Simulation summary

Au3In2Ga (C2/c) by r2SCAN → average partial charge on gold by Bader partitioning -0.74 e, average partial charge on indium by Bader partitioning 0.78 e, average partial charge on gallium by Bader partitioning 0.65 e
Sc4Pd2ZnGa (R-3m) by r2SCAN → average partial charge on scandium by Bader partitioning 1.54 e, average partial charge on palladium by Bader partitioning -1.86 e, average partial charge on zinc by Bader partitioning -1.12 e, average partial charge on gallium by Bader partitioning -1.33 e
Fe2Pt3 (Fdd2) by r2SCAN → average partial charge on iron by Bader partitioning 0.88 e, average partial charge on platinum by Bader partitioning -0.58 e
Nb6Si5 (Ibam) by r2SCAN → average partial charge on niobium by Bader partitioning 0.85 e, average partial charge on silicon by Bader partitioning -1.02 e
Ba2MgPt (R3m) by r2SCAN+rVV10 → average partial charge on barium by Bader partitioning 0.79 e, average partial charge on magnesium by Bader partitioning 1.09 e, average partial charge on platinum by Bader partitioning -2.66 e
Y7RuBr12 (R-3) by r2SCAN+rVV10 → average partial charge on yttrium by Bader partitioning 1.77 e, average partial charge on ruthenium by Bader partitioning -3.11 e, average partial charge on bromine by Bader partitioning -0.77 e
Ca4Pu3RuN8 (R-3m) by r2SCAN → average partial charge on calcium by Bader partitioning 1.44 e, average partial charge on plutonium by Bader partitioning 1.99 e, average partial charge on ruthenium by Bader partitioning 0.98 e, average partial charge on nitrogen by Bader partitioning -1.59 e
AsTeSe3 (P21/m) by r2SCAN+rVV10 → average partial charge on arsenic by Bader partitioning 0.55 e, average partial charge on tellurium by Bader partitioning 0.64 e, average partial charge on selenium by Bader partitioning -0.39 e
KAgThS3 (Cmcm) by r2SCAN+rVV10 → average partial charge on potassium by Bader partitioning 0.84 e, average partial charge on silver by Bader partitioning 0.24 e, average partial charge on thorium by Bader partitioning 2.33 e, average partial charge on sulfur by Bader partitioning -1.14 e
CoNiGa2 (Cmcm) by r2SCAN → average partial charge on cobalt by Bader partitioning -0.26 e, average partial charge on nickel by Bader partitioning -0.37 e, average partial charge on gallium by Bader partitioning 0.32 e
Hf4Pd (I4/mmm) by r2SCAN → average partial charge on hafnium by Bader partitioning 0.47 e, average partial charge on palladium by Bader partitioning -1.51 e
VO2F (Pnma) by r2SCAN+rVV10 → average partial charge on vanadium by Bader partitioning 2.36 e, average partial charge on oxygen by Bader partitioning -0.90 e, average partial charge on fluorine by Bader partitioning -0.56 e